Calculated properties

freestanding (100)-oriented antipolar Pbca Hf₀.₅Zr₀.₅O₂ thin film with a thickness of 6 cation layers, layered order with alternate Hf and Zr planes, 10.0 × 5.2 × 5.1 Å reference cell for indices, 2×1 in-plane repeat, no surface passivation / one-shot HSE06 on r2SCAN+rVV10 orbitals and geometries (remark: not checked against measurements; the k-mesh can miss a band edge) / bulk-referenced electron affinity (average of the two surfaces): 3.56 eV